Simulation summary

Task: estimate the r2SCAN+rVV10 result for a C atom (in a molecule with no bond to the surface; bonded to 3 H and C; one of 4 alike) of intact adsorbed Si(OEt)4 on OH-terminated α-cristobalite SiO2(101) bearing 4.9 single Si–OH groups per square nanometer (coverage 0.61 per nm²).
Answer: d_C-H 1.09 Å, carbon–carbon bond length 1.51 Å and height h above the top non-H atom of the adsorbate-free slab 1.9 Å